Calculated properties

With DD-PBE0 on HSE06 geometries, we obtain for a vanadium substitutional on hafnium in monoclinic hafnium dioxide [P2_1/c] (q = +2, S = 1/2, approximately C1 symmetry) (remark: a lower, rearranged state exists) a total net spin on hafnium atoms of -0.03 electrons, a total net spin on oxygen atoms of 1.05 electrons and a total net spin on vanadium atoms of -0.02 electrons.